Calculated properties

[DFT-r2SCAN] C interstitial at the (011) twin boundary of C54-type TiSi2, most stable site, one solute atom per 1.13 nm², with a the shortest axis and c the longest: smallest C-Si spacing around the C solute = 1.92 Å, smallest C-Ti spacing around the C solute = 2.47 Å, QTAIM charge of the C solute = -2.68 e, Voronoi polyhedral volume of the C solute atom = 9.0 Å³
[DFT-r2SCAN] interstitial C at the Σ5 (310)[001] symmetric tilt grain boundary in fluorite CoSi2, lowest-energy site, one solute atom per 0.89 nm²: smallest C-Si spacing around the C solute = 1.89 Å, smallest C-Co spacing around the C solute = 2.10 Å, QTAIM charge of the C solute = -2.22 e, Voronoi polyhedral volume of the C solute atom = 10.4 Å³